Calculated properties

Compound; Case; Method; Remark; Result
free-standing HfO2(111) (rhombohedral R3 parent phase, thickness of 3 cation layers); indexed on a 5.1 × 5.1 × 5.1 Å cell, bare, faces named by its polarization as cut; r2SCAN+rVV10; "not checked against measurements; the film left that phase as it relaxed, and what it became depends on the search"; "cation interlayer distance d_1,2, counted from the positive polar face 2.892 angstrom; cation interlayer distance d_2,3, counted from the positive polar face 2.892 angstrom"
vacuum-separated Hf0.5Zr0.5O2 (-111) slab containing 6 cation layers and constructed from the monoclinic structure (space group P21/c); Hf and Zr in alternate planes, bare; r2SCAN+rVV10; not checked against measurements; "cation-plane spacing d(1–2), numbered from the outermost plane, mean of top and bottom 3.162 angstrom; cation-plane spacing d(2–3), numbered from the outermost plane, mean of top and bottom 3.149 angstrom; cation-plane spacing d(3–4), numbered from the outermost plane, mean of top and bottom 3.150 angstrom"
a free-standing (110) film of 8 cation layers cut from monoclinic (P21/c) ZrO2; with 3 HCl taken up on each face per 39 Å² cell; r2SCAN+rVV10; not checked against measurements; "cation-plane spacing d(1–2), numbered from the outermost plane, mean of top and bottom 1.624 angstrom; cation-plane spacing d(2–3), numbered from the outermost plane, mean of top and bottom 2.048 angstrom; cation-plane spacing d(3–4), numbered from the outermost plane, mean of top and bottom 1.572 angstrom; cation-plane spacing d(4–5), numbered from the outermost plane, mean of top and bottom 2.083 angstrom"